crystal  symmetry  theory  remark  ΔE<sub>mix</sub> vs. Fm-3m AgCl and Fm-3m AgBr [meV per atom]
Ag<sub>4</sub>BrCl<sub>3</sub>  Pm-3m, #221  GFN1-xTB (tight binding)  -  -0.199
Ag4Br3Cl  Pm-3m  TPSS  doubtful: it includes the strain energy of another functional's geometry  4.069
Ag2BrCl  P4/mmm  GFN1-xTB (tight binding)  -  -3.248